YSF (P63/mmc) was studied in r2SCAN meta-GGA, where its distance to the convex hull equals 40 meV atom⁻¹, its energy of cohesion equals 5.96 eV/atom and its density equals 3.92 g/cm³. When it is measured, the density is 3.97 g/cm³ (hexagonal β, X-ray density).